GGA-PBEsol gives the (110) surface of MgYPt2 [Fm-3m] (7.0 Å film) a theoretical electronic band gap of 0.00 eV.
MS1 predicts that F substituting for O (next to 2 Ru) in Ca2Ru2O7 [I41/amd] (1 in 28) (remark: doubtful: it includes the strain energy of another functional's geometry) has a ΔE_sub of -1.66 eV.
GGA-PBEsol gives the (11-20) NbW₂AlN₄ surface [#156] (4.5 Å thin film) an ionization potential (IP) of 3.64 eV.
rMS-RPBEl predicts that Fe substituting for Ru in MnRuNiAl [F-43m] (1 in 8) (remark: doubtful: it includes the strain energy of another functional's geometry) has a ΔE_sub of 0.40 eV.
BEEF-vdW gives Nb2IrAl3 [P63/mmc] a volume of 15.7 A^3/atom.
MACE-MPA-0 (machine-learned potential) predicts that Y₃ScAl₂In₂N₈ [#10] has a volume of 12.3 A^3/atom.
HISS gives Ir₄Co₅ [#139] an electronic DOS in a window of about ±0.2 eV centered on the Fermi energy of 0.411 states/eV per atom, a spin polarization near the Fermi level of 2.96 % and a maximum local spin moment of 2.251 Bohr magnetons.
HSE03 gives the (101) scheelite-type LiBiF₄ surface (14.3 Å thin film) an electron affinity χ of 1.55 eV.
sX-LDA predicts that Alᵢ× in In₂Al₄P₅Sb [#156] (36 atoms per supercell) (remark: doubtful) has a net μ_spin per cell of 0.500 Bohr magnetons and a maximum local spin moment of 0.068 Bohr magnetons.
DD-r2SCANH gives P substituting for Ag in AgInTe2 [I-42d] (12.5% P) a theoretical energy separation between the highest filled and lowest empty states of 0.540 eV.
HSE predicts that a neutral Cu-on-Si antisite (next to 4 Ir and 1 Si) in Sr2Ir2CuSi3 [Amm2] (32-atom cell, from the pure elements) (remark: doubtful: it includes the strain energy of another functional's geometry) has a formation enthalpy of 2.15 eV.
HSE gives Cs substituting for Fr in FrK2F3 [P-3m1] (1 in 9) a theoretical largest gap near EF of 7.131 eV and a theoretical energy separation between the highest filled and lowest empty states of 7.131 eV.
HSE12s predicts that the (11-20) surface of ZnAlAsSe [R3m] (4.0 Å film) has an electron affinity χ of 3.05 eV.
r²SCAN predicts that Sc_Y in MgYAu₄Zn₂ [#166] (1 out of 4) has an a-axis lattice constant of 4.499 Å, a lattice constant c of 24.67 Å, an average distance from the dopant site to its 14 nearest neighbors of 3.135 Å and a ΔV_atom/V_atom of -1.714 %.
HISS predicts that the (10-10) potassium tribromide surface [#166] (10.7 Å thin film) has an electron affinity χ of 3.78 eV.
SevenNet-l3i5+D3(BJ) (machine-learned potential) predicts that Re_Si in orthorhombic silicon(IV) selenide (1 out of 16) has a ΔE_sub of 1.71 eV.
LDA gives TaSiTe [#129] an electronic DOS in a window of about ±0.4 eV centered on the Fermi energy of 0.436 states/eV per atom.
r2SCAN+D3(BJ)-ATM gives the (100) AgCd₂AlSe₄ surface [#121] (12.0 Å thin film) an ionization potential (IP) of 6.14 eV.
HSE predicts that the (001) ZrNiSi₂ surface [#63] (9.6 Å thin film) (remark: doubtful: it includes the strain energy of another functional's geometry) has an E_surf of 1.63 J m⁻².
PET-MAD-S 1.6 (machine-learned potential) gives Ge_Sb in K₂Pb₂AsSb [#156] (1 out of 4) a ΔE_sub of 0.99 eV.
r2SCAN+D3(BJ) predicts that Sn_Ga (site 3 of 3) in Mg₂AgGa₈ [#65] (1 out of 24) has an electronic DOS in a window of about ±0.4 eV centered on the Fermi energy of 0.331 states/eV per atom.
WC predicts that the (110) Hf₂ZrNi surface [#123] (11.2 Å thin film) has an electronic DOS in a window of about ±0.2 eV centered on the Fermi energy of 0.958 states/eV per atom.
SOGGA gives BaSrPdAg [#216] an electronic DOS in a window of about ±0.4 eV centered on the Fermi energy of 0.513 states/eV per atom.
HSE03 predicts that the (11-20) surface of TiV2C2 [R-3m] (5.9 Å film) has an electron work function of 3.49 eV.
r2SCAN+SOC gives the (100) TiIrAu surface [#12] (8.7 Å thin film) an electron work function of 4.83 eV.
PET-OMat-S (machine-learned potential) gives MoCu2Ru2Ni3 [Pmm2] a polycrystalline transverse sound velocity of 2.570 km s⁻¹ and a ΘD (elastic) of 370.5 K.
TM predicts that Ti₅Si₄ [#92] has an electronic DOS in a window of about ±0.4 eV centered on the Fermi energy of 0.627 states/eV per atom.
GGA-PBEsol predicts that Va_Y× (next to 12 Ni and 4 Y) in MgY₃Ni₈ [#8] (36 atoms per supercell) (remark: doubtful: it relaxed to a cell whose proportions differ from the given one's by over 8%) has an electronic DOS in a window of about ±0.4 eV centered on the Fermi energy of 0.872 states/eV per atom.
When Fe3Si (Fm-3m) is measured, the ordered moment is 2.3 μB (DO3, for Fe, B site, neutron diffraction). r²SCAN gives gupeiite (triiron silicide) an electronic DOS in a window of about ±0.4 eV centered on the Fermi energy of 0.734 states/eV per atom, a spin polarization near the Fermi level of -42.15 % and a maximum local spin moment of 2.658 Bohr magnetons.
GGA-PBEsol gives the (100) surface of ZrMnPt2 [I4/mmm] (12.0 Å film) a net magnetic moment μ of 0.88 μ_B/atom.
HSE gives Hᵢ× in CaZrN₂ [#166] (28 atoms per supercell) a theoretical largest gap near EF of 1.371 eV and a theoretical energy separation between the highest filled and lowest empty states of 0.000 eV.
HSE12s gives the (100) FeAuZn surface [#129] (11.8 Å thin film) (remark: doubtful: it includes the strain energy of another functional's geometry) an E_surf of 1.15 J m⁻².